First-principles data

## theta-Al2O3, vacancy-magnesium pair (V_Al–Mg_Al), charge -1, spin 3/2, on the Al site with 4 O at a mean 1.77 Å and the Al site with 6 O at a mean 1.93 Å, about Cs symmetry, nucleus: Al with 6 O at 1.80 to 1.99 Å, part of the defect, 6.25 Å from the atom with the most spin
PBEsol on HSE06 geometries results
remark: the ground state is unsure; the isotropic part lacks core polarization
isotropic component of the aluminum-27 hyperfine interaction: -5.29 MHz
b(²⁷Al) = (A_∥ − A_iso)/2: 0.23 MHz